DFT results

Task: estimate the r²SCAN result for CuAl2 (space group I4/mcm).
Answer: mean Bader charge of Cu -2.06 e and mean Bader charge of Al 1.03 e

Q: What does rev-vdW-DF2 give for the reaction CCCHCHCHO* + O* → CCCHCCHO* + OH* on Cu(111)?
A: The C-H distance in the transition state (breaking bond) is 1.33 Å, the H-O distance in the transition state (forming bond) is 1.32 Å, the magnitude of the transition state's imaginary frequency (rigid slab) is 1269 cm-1, the net Bader charge on the adsorbate in the transition state is -1.66 e and the zero-point correction to the forward barrier is -0.18 eV.

Task: estimate the r2SCAN ΔSCF on r2SCAN+rVV10 geometries result for a surface Ga atom (bonded to 4 O, and to O of the adsorbate; 2.4 Å below the adsorbate-free surface's top heavy atom) beside intact adsorbed acetic acid on amorphous InGaZnO4 surface at a coverage of 6.9 OH per nm² (coverage 0.86 per nm²) (remark: its lab check passed, but had no case like this; one small patch, and a learned potential made the glass; the surface is metastable, as it has a lower form).
Answer: core-level Ga 2p3/2 binding-energy shift (relative to the substrate's own line) 0.61 eV, initial-state part of the Ga 2p3/2 shift (relative to the substrate's own line) 0.37 eV and final-state (screening) part of the Ga 2p3/2 shift (relative to the substrate's own line) 0.24 eV

Task: estimate the r2SCAN ΔSCF on r2SCAN+rVV10 geometries result for a surface N atom (bonded to H and Si, and to Ta of the adsorbate; donating an H bond to N; 0.1 Å above the adsorbate-free surface's top heavy atom) beside the adsorbed product of the step N-H* + Ta(NMe2)5 → N-Ta(NMe2)4* + HNMe2 on β-Si3N4(0001) (6.0 NH2/nm², 6.0 NH/nm²) (coverage 0.67 per nm²) (remark: its lab check passed, but had no case like this; the product may have lower forms).
Answer: core-level N 1s binding energy (from the vacuum level of the adsorbate-free surface, calibrated to one measured line) 401.06 eV, core-level N 1s binding-energy shift (relative to the substrate's own line) 0.64 eV, initial-state part of the N 1s shift (relative to the substrate's own line) 0.79 eV and final-state (screening) part of the N 1s shift (relative to the substrate's own line) -0.15 eV

Task: estimate the GGA-PBEsol result for Ca-doped polar orthorhombic HfO2 (Pca2₁) with Ca on 6.25% of cation sites and charge-compensating vacancies on 3.12% of O sites ((001) film at -2% biaxial strain, one quasi-random Hf30Ca2O62 cell, single domain, axis 1 the long one and 3 along the polarization as counted from fluorite) (remark: not checked against measurements).
Answer: piezoelectric constant e33 -0.61 C/m², piezoelectric constant e31 -0.41 C/m², piezoelectric constant e32 -1.42 C/m², piezoelectric constant e15 0.04 C/m² and piezoelectric constant e24 0.68 C/m²

Task: estimate the r2SCAN with spin–orbit coupling + Boltzmann transport with a constant relaxation time result for Hf2GaSb3 (space group P-4m2) (r2SCAN structure) (remark: the same calculation in r2SCAN missed its lab check on Hall coefficients for a constant mean free path; the mean Hall coefficient's sign depends on the scattering that is assumed; so anisotropic that a polycrystal's value can lie far from the mean).
Answer: ordinary weak-field Hall coefficient at 295 K (negative if electron-like) (field along a) -3.33 ×10⁻¹⁰ m³/C, ordinary weak-field Hall coefficient at 295 K (negative if electron-like) (field along c) -1.30 ×10⁻¹⁰ m³/C and ordinary weak-field Hall coefficient at 295 K (negative if electron-like) (averaged over directions) -2.65 ×10⁻¹⁰ m³/C

Q: What does GGA-PBEsol give for diffusion of the pair of substitutional Ge and a vacancy on Si sites along the Σ7 (321)[-111] symmetric tilt grain boundary in diamond-cubic Si (charge 0) (remark: not checked against measurements)?
A: The migration barrier (along [-111]) is 2.40 eV, the migration barrier (along [1-45]) is 2.40 eV, the migration barrier in the easiest direction minus the bulk's is 2.06 eV and the migration barrier in the easiest direction minus the bulk's, plus the segregation energy is -0.62 eV.

Q: What does r²SCAN give for the V_B defect in cubic boron monoarsenide (space group F-43m, #216) (net spin 1 μB at charge -2 and 0 μB at charge -3) (remark: this method missed its lab check)?
A: The transition level above valence band (-2/-3) is 1.31 eV and the transition level below conduction band (-2/-3) is 0.07 eV.

Q: What does PBEsol on HSE06 geometries give for a vacancy of O in monoclinic ZrO2 (space group P21/c) (charge -1, spin 1/2, on the O site with 4 Zr at a mean 2.21 Å, about C1 symmetry, nucleus: Zr with 6 O at 2.10 to 2.29 Å, with the most spin) (remark: hardly checked against measurements for such a metal; much of the isotropic part may be the PAW potential's error; the isotropic part is numerically unsure by about 3 MHz; the orbital term is left out, and may be large; the isotropic part lacks core polarization)?
A: The isotropic ⁹¹Zr hyperfine coupling a is 24.8 MHz.

Q: What does ωB97M-V//ωB97X-D3(BJ) give for the gas-phase ion-pair formation e⁻ + As(NMe2) → As⁻ + NMe2⁺ + e⁻ (remark: not checked against measurements; a ground state's spin is unsure; the ion is taken intact, though it has a lower isomer)?
A: The thermochemical threshold energy at 0 K is 10.22 eV.

Task: estimate the PBEsol (partly with r2SCAN force constants) + T-matrix and Boltzmann transport result for the Zr_Si defect in 3C-carborundum (space group F-43m, #216) (neutral, 1e20 defects/cm³) (remark: the same calculation in r2SCAN missed its lab check; may not be converged in the phonon mesh; from a small supercell, whose images affect the defect strongly).
Answer: reduction of the lattice thermal conductivity at 300 K 60 % and added thermal resistivity at 300 K 3.1 m K/kW

Task: estimate the optB86b-vdW result for parallel-stacked bilayer WSe2 in AbA AbA registry (under a vertical pressure of 2 GPa, sites lettered from the bottom, anions in capitals) (remark: not checked against measurements; sensitive to the choice of valence shells).
Answer: energy (enthalpy) relative to AbA BcB stacking 139.80 meV per unit cell and interlayer spacing between the facing atomic planes 3.560 Å

Q: What does HISS + transition-state theory with r2SCAN prefactors give for interstitial H in amorphous In-Ga-Zn-O with an In:Ga:Zn atomic ratio of 3:1:2 (mean over samples) (remark: a learned potential made the glass; the activation energy is too high, to judge by measurements)?
A: The activation energy of the defect's diffusivity (charge +1, 100 to 400 °C) is 1.26 eV.

Task: estimate the HSE06 on r2SCAN geometries result for 4H-SiC (P63mc) with Sb on 2.78% of the Si sites (1.3×10²¹ cm⁻³) (periodic array of neutral dopants, site beside 4 C (quasi-cubic), at the undoped r2SCAN lattice, site symmetry 3m, no spin-orbit coupling) (remark: not checked against measurements; another form is close in energy, and other methods may prefer it).
Answer: Fermi level above the conduction band edge (undoped host with as many electrons in rigid bands) 0.377 eV and density of states at the Fermi level (undoped host with as many electrons in rigid bands) 7.6e+21 per eV per cm³

Q: What does HISS give for the N_O defect in a-In-Ga-Zn-O with a cation ratio of In:Ga:Zn = 3:1:1 (mean over sites) (remark: a learned potential made the glass; not checked against measurements, and a related check on crystals missed)?
A: The transition level below conduction band (+1/-1) is 0.91 eV and the transition level above valence band (+1/-1) is 2.22 eV.

Q: What does PBE0-D3(BJ) give for the gas-phase reaction HfCl3(NHEt) → HfCl3(NH2) + C2H4?
A: The magnitude of the transition state's imaginary frequency is 1892 cm-1, the C-H distance in the transition state (breaking bond) is 1.318 Å, the N-C distance in the transition state (breaking bond) is 2.167 Å and the N-H distance in the transition state (forming bond) is 1.473 Å.